Simulation summary

[rev-vdW-DF2//r²SCAN+rVV10] NiCl2(10-14) facet, ligand transfer Cl* + Hdmae → dmae* + HCl (dmae = 2-dimethylaminoethoxide), which hands dmae to a top Ni atom (originally bonded to 5 Cl), 1.44 nm² supercell (remark: not checked against measurements; the product has a lower form): ΔEr from isolated reactants to desorbed products = -0.29 eV, desorption energy of the gaseous reaction product = 0.30 eV
[HSE06-D3(BJ)//r²SCAN+rVV10] Si(100)-(2×1):Cl with one Cl per dimer atom, etch step (*Ge)(*Si)SiCl2 + Cl2(g) → (*Ge)SiCl3 + *SiCl (Cl2 breaking the Si-Si back bond; once the site has reacted with 1 Cl2; Ge in place of one of the site's Si neighbours), cell area 1.18 nm² (remark: not checked against measurements; includes the strain of a crowded layer): reaction energy from separated reactants to product = -2.40 eV, ΔE_rxn (separated reactants → product, best site found) = -2.65 eV
[r²SCAN+rVV10//rev-vdW-DF2] SiCl3I_ads → SiCl2I_ads + Cl_ads on silicon-terminated Mo5Si3(110) (remark: not checked against measurements): ΔE of reaction with adsorbates at infinite separation = -1.35 eV
[optB88-vdW//rev-vdW-DF2] Ir(CH2CH)(C2H4)* fragmentation step giving Ir(C2H4)* + CH2CH* on an Ir(100) slab (remark: this method puts whole depositions too far uphill): ΔE of reaction with adsorbates at infinite separation = -0.14 eV
[RPBE//rev-vdW-DF2] dissociation of adsorbed CHCHNH2 into adsorbed CHCHNH and H on Ni/Si-terminated NiSi(010) (b < a < c setting) (remark: not checked against measurements): ΔE of reaction with adsorbates at infinite separation = -0.56 eV
[r²SCAN on r²SCAN+rVV10 geometries] borophosphosilicate glass (Si28B6P4O75, B:P:Si = 3:2:14), reaction Si-O + HCl → Si-Cl + H-O of one molecule with one Si-O bond, one site chosen for a low-lying TS, d(Si–O) = 1.62 Å, ∠Si–O–Si = 137°, 4 O on the attacked Si, 2 Si on the leaving O (remark: the same calculation in r2SCAN+rVV10 missed its lab check on reaction energies; the glass is a bond-switching model): energy change on reaction, starting from the free gas and the gas-free glass (negative when favoured) = 0.79 eV
[rev-vdW-DF2 on r²SCAN+rVV10 geometries] a-WO3, reaction W-O + H2 → W-H + H-O of one molecule with one W-O bond, single typical site: bond length 2.02 Å, W under attack with 5 O neighbors, departing O with 2 W neighbors and a bond angle of 170° (remark: the same calculation in r2SCAN+rVV10 missed its lab check on reaction energies; a learned potential made the glass; other bonds change too; its cells are open ones, with large voids; the search is unsure in glasses with a metal; reducing the cations instead may be far more favourable; the attacked bond doesn't fully break): energy change on reaction, starting from the free gas and the gas-free glass (negative when favoured) = 0.67 eV
[RPBE//rev-vdW-DF2] reaction Ni(CH3N(CH3)CH2C(CH3)O)(dmap)* → Ni(dmap)* + CH3N(CH3)CH2C(CH3)O* on Ni(111), dmap: 1-dimethylamino-2-propoxide (remark: this method puts whole depositions too far uphill): ΔE of reaction with adsorbates at infinite separation = -0.26 eV